DFT results

bare TiN(100) surface, O atom (in C9H21O3Ti; bonded to C and Ti, and to Ti of the surface; one of 3 alike) of the adsorbed product of the step Ti(OiPr)4 → Ti(OiPr)3* + OiPr*, areal coverage of 0.86 per square nanometer / r²SCAN+rVV10 (remark: not fully relaxed in its magnetic state; the product may have lower forms) / d(O–C) 1.42 angstrom / d(O–Ti) 1.90 angstrom / adsorbate–substrate bond distance d(O–Ti) 2.07 angstrom / vertical offset Δz from the highest non-H atom of the pre-adsorption surface 2.1 angstrom